Computed values

zinc-blende GaP (space group F-43m), Si on Ga's site next to a vacancy of Ga, charge -1, spin 1/2, about C1 symmetry, nucleus: P with 4 Ga at 2.36 to 2.38 Å, 3.84 Å from the atom with the most spin, the higher in isotropic coupling's size of 2 such; r²SCAN on HSE06 geometries (remark: the isotropic part lacks core polarization); isotropic ³¹P hyperfine coupling a 44.3 MHz; axial ³¹P hyperfine coupling b (A∥ = a + 2b) 15.1 MHz